- amorphous Al2O3 with 7.2 OH per 100 Å² of surface, full inhibitor layer of 1,2-ethanedithiol (bound by ethanedithiol + OH* → C2H5S2* + H2O), 1.11 nm² cell, 2.7 molecules per nm²: r2SCAN+rVV10 (remark: one patch of a glass that a learned potential made; the full layer is unfavourable at 200 °C and 100 Pa; the slab has a lower form) diameter of the widest opening once the most weakly held molecule is removed 3.9 Å, fraction of the surface covered by the molecules' van der Waals spheres 0.72, diameter of the widest opening 2.7 Å, mean height of the molecules' top atoms above the surface 2.6 Å
- F_O defect in a-Ga-Zn-O (Ga/Zn = 1/2), at an O site originally bonded to Ga at 1.89 Å, Zn at 1.96 Å, Zn at 2.01 Å, Zn at 2.02 Å, Fermi level at the conduction band minimum, against ½F2 and ½O2: hybrid DFT (HSE06) (remark: a learned potential made the glass; not checked against measurements; one site in one model) formation energy (charge +1) -0.69 eV
- uncovered (111) face of copper, surface Cu atom (bonded to 9 Cu, and to I of the adsorbate; level with the adsorbate-free surface's top heavy atom; one of 3 alike) beside adsorbed atomic I, coverage 1.14 per nm²: r2SCAN on r2SCAN+rVV10 geometries Bader charge of Cu (ground state) 0.06 e, Bader charge of Cu (with the core hole, counting its charge) 0.56 e
- gas-phase dissociation NEtMe2 → NMe2 + C2H5, parent molecule: ethyldimethylamine: B2GP-PLYP-D3(BJ)//ωB97X-D3(BJ) (remark: not checked against measurements) bond dissociation energy at 0 K 3.18 eV